First-principles data

r2SCAN+rVV10 predicts that the reaction O-Mn(C5H5)* + H2O → O-Mn(OH)* + CpH (co-reactant's ligand exchange; following O-H* + MnCp2 → O-Mn(C5H5)* + CpH; the grafted Mn is bonded to one O and one OH of the surface) on low-cristobalite SiO2(101) with 4.9 single silanol groups per square nanometre (in-plane supercell area 1.63 nm²) (remark: the reference surface isn't in its lowest form; the reference surface relaxed to a lower form) has a TS distance between the H and C atoms that become bonded of 1.34 angstrom, a TS distance between the Mn and O atoms that become bonded of 2.05 angstrom, a R(O-H) in the transition-state geometry, bond broken of 1.33 angstrom, a length of the shortest of 5 scissile Mn–C bonds in the TS geometry of 2.38 angstrom, a length of the longest of 5 scissile Mn–C bonds in the TS geometry of 3.08 angstrom and a lower bound on the imaginary mode frequency at the first-order saddle point of 939 1/cm.